DFT results

Crystal; Space group; System; Theory; Remark; Result
tellurium dioxide; #15; Nb substituting for Te, in the growth that favours it most; r2SCAN+rVV10 with HSE06 band edges; further charges may be stable; formation energy with the Fermi level at midgap 2.63 eV
Pd4Se(100) (P-421c) on top of GaAs(110) (F-43m); -; -; r2SCAN+rVV10; -; interface dipole 0.58 eV
In2MnS2Se2; #160; -; r2SCAN + SOC; -; "magnetocrystalline anisotropy energy per unit volume 0.043 MJ/m³; magneto-crystalline anisotropy energy E_MCA 0.047 meV per magnetic atom"
CoRuSe4; #14; -; r2SCAN + SOC; -; "magnetocrystalline anisotropy energy per unit volume 0.17 MJ/m³; magneto-crystalline anisotropy energy E_MCA 0.11 meV per magnetic atom"
AuSb2Sm; #129; -; r2SCAN+rVV10; -; "zz component of the Au electric-field-gradient tensor in its principal axis system -1.27 ×10²¹ V/m²; quadrupole asymmetry parameter for gold 0.00; size of the Au NMR quadrupolar coupling CQ 16.8 MHz; maximum gold nuclear quadrupole resonance (NQR) frequency 8.40 MHz"
Al3FeTa2; #194; -; r2SCAN + SOC; -; "magnetocrystalline anisotropy energy per unit volume -2.14 MJ/m³; magneto-crystalline anisotropy energy E_MCA -1.2 meV per magnetic atom"
PtSn2Y6; #189; -; r2SCAN meta-GGA; -; "zz component of the Pt electric-field-gradient tensor in its principal axis system 30.5 ×10²¹ V/m²; quadrupole asymmetry parameter for platinum 0.00"
B4CrTa; #71; -; r2SCAN + SOC; -; "mL(Cr) with the spin axis along [0 1 −0.85] 0.011 μ_B; mL(Cr) with the spin axis along [0 1 0.77] 0.021 μ_B"
Au4MnSn; #123; -; r2SCAN + SOC; -; "Mn orbital magnetic moment (spin quantization axis along c) 0.015 μ_B; Mn orbital moment for magnetization along [110] 0.004 μ_B"
Br8NaNp2Rb; #2; -; r2SCAN+rVV10 shifted to the HSE06 gap; -; E_onset (direct absorption, α = 10/μm) 4.78 eV
MoS6W2; #156; -; HSE06 + SOC; -; undoped Seebeck coefficient at 600 K in the density-of-states scattering model 91 μV/K
TiP-type HfAs; P63/mmc; holes; HSE06 + SOC; -; maximum PF/τ at 600 K 0.056 ×10¹⁰ W/(m K² s)
Ga2S2Te; #109; CB electrons; HSE06 + SOC; -; peak relaxation-time-normalized power factor at 300 K with S at least 100 μV K⁻¹ in absolute value 13 ×10¹⁰ W/(m K² s)
MgPaRb2S4; #10; -; r2SCAN+rVV10; -; "⟨V_Bader⟩(Rb) 26.9 Å³; ⟨V_Bader⟩(Mg) 6.3 Å³; ⟨V_Bader⟩(Pa) 20.3 Å³; ⟨V_Bader⟩(S) 32.6 Å³"
Bi2Se3O10(110) (C2/c) covered by AlF3(11-20) (R-3c); -; -; r2SCAN+rVV10 with HSE06 band edges; this method missed its lab check; conduction band lineup (film measured from the substrate) 2.81 eV
La2Pt2Y; #127; -; r2SCAN meta-GGA; -; "zz component of the Pt electric-field-gradient tensor in its principal axis system 12.9 ×10²¹ V/m²; quadrupole asymmetry parameter for platinum 0.92"